DFT (PBEsol) run on La3Sc in Pm-3m finished: mean linear thermal expansion at 300 K in the full quasi-harmonic approximation by PBEsol = 9.8 10⁻⁶/K, share of the other modes' expansion at 300 K that stiffening modes cancel, by PBEsol = 4 %
DFT (PBEsol) run on cubic La3LuO in Pm-3m finished: mean linear thermal expansion at 300 K in the full quasi-harmonic approximation by PBEsol = 11.2 10⁻⁶/K, share of the positive part of the expansion at 300 K that modes with a negative Grüneisen parameter cancel, by PBEsol = 0.0 %, absolute value of the change of pressure for each kelvin at fixed volume and 300 K by PBEsol = 1.88 MPa/K
DFT (PBEsol) run on hexagonal Th5BBi3 in P63/mcm finished: mean linear thermal expansion at 300 K in the full quasi-harmonic approximation by PBEsol = 10.3 10⁻⁶/K, share of the other modes' expansion at 300 K that stiffening modes cancel, by PBEsol = 0.0 %, mismatch with 8 × 10⁻⁶/K of the mean linear thermal expansion from 300 to 1000 K by PBEsol = 2.2 10⁻⁶/K
DFT (PBEsol) run on cubic ThB12 in Fm-3m finished: mean linear thermal expansion at 300 K in the full quasi-harmonic approximation by PBEsol = 4.2 10⁻⁶/K, share of the other modes' expansion at 300 K that stiffening modes cancel, by PBEsol = 0.0 %
DFT (PBEsol) run on Tm4IrHg3 in P4/mmm finished: mean linear thermal expansion at 300 K in the full quasi-harmonic approximation by PBEsol = 14.3 10⁻⁶/K, share of the positive part of the expansion at 300 K that modes with a negative Grüneisen parameter cancel, by PBEsol = 0.0 %
PBEsol, fully quasi-harmonic run on CsCl-type SmZn finished: mean linear thermal expansion at 300 K in the full quasi-harmonic approximation by PBEsol = 13.9 10⁻⁶/K
DFT (PBEsol) run on cubic TbTl7 in Fm-3m finished: mean linear thermal expansion at 300 K in the full quasi-harmonic approximation by PBEsol = 30.7 10⁻⁶/K, share of the other modes' expansion at 300 K that stiffening modes cancel, by PBEsol = 0.0 %, adiabatic warming under pressure at 300 K by PBEsol = 14.2 K/GPa
DFT (PBEsol) run on Sc2AlSi2 in P4/mbm finished: mean linear thermal expansion at 300 K in the full quasi-harmonic approximation by PBEsol = 11.0 10⁻⁶/K, share of the other modes' expansion at 300 K that stiffening modes cancel, by PBEsol = 0.0 %, mismatch with 8 × 10⁻⁶/K of the mean linear thermal expansion from 300 to 1000 K by PBEsol = 3.6 10⁻⁶/K
DFT (PBEsol) run on hexagonal Lu3Pd3Bi2As in P-62m finished: mean linear thermal expansion at 300 K in the full quasi-harmonic approximation by PBEsol = 21.4 10⁻⁶/K, share of the other modes' expansion at 300 K that stiffening modes cancel, by PBEsol = 0.0 %
DFT (PBEsol) run on PrGaSb2 in C2221 finished: mean linear thermal expansion at 300 K in the full quasi-harmonic approximation by PBEsol = 13.1 10⁻⁶/K, share of the positive part of the expansion at 300 K that modes with a negative Grüneisen parameter cancel, by PBEsol = 1 %
DFT (PBEsol) run on Mo6Be2C7 in R-3m finished: mean linear thermal expansion at 300 K in the full quasi-harmonic approximation by PBEsol = 4.2 10⁻⁶/K, share of the other modes' expansion at 300 K that stiffening modes cancel, by PBEsol = 0.0 %
PBEsol, fully quasi-harmonic run on hexagonal YSiB in P-6m2 finished: mean linear thermal expansion at 300 K in the full quasi-harmonic approximation by PBEsol = 8.4 10⁻⁶/K
DFT (PBEsol) run on cubic La4Pb3 in I-43d finished: mean linear thermal expansion at 300 K in the full quasi-harmonic approximation by PBEsol = 11.3 10⁻⁶/K, share of the positive part of the expansion at 300 K that modes with a negative Grüneisen parameter cancel, by PBEsol = 0.0 %
DFT (PBEsol) run on Nb2SnSb3 in Fmm2 finished: mean linear thermal expansion at 300 K in the full quasi-harmonic approximation by PBEsol = 10.0 10⁻⁶/K, share of the other modes' expansion at 300 K that stiffening modes cancel, by PBEsol = 0.0 %
PBEsol, fully quasi-harmonic run on wurtzite AlP in P63mc finished: mean linear thermal expansion at 300 K in the full quasi-harmonic approximation by PBEsol = 3.0 10⁻⁶/K [experiment: AlP (F-43m): linear thermal expansion coefficient 4.5 10⁻⁶/K (300 K)]
DFT (PBEsol) run on cubic Ca4Rh6InP6 in Im-3m finished: mean linear thermal expansion at 300 K in the full quasi-harmonic approximation by PBEsol = 12.7 10⁻⁶/K, share of the other modes' expansion at 300 K that stiffening modes cancel, by PBEsol = 0.0 %